Crystal, Symmetry, Method, R at λ = 450 nm [%], R at λ = 550 nm [%], R at λ = 633 nm [%], R at λ = 650 nm [%]
cubic GaMgZn₄, F4̄3m, r²SCAN, 85, 86, 88, 88
ZrRhZn4, F-43m, r²SCAN, 53, 53, 57, 57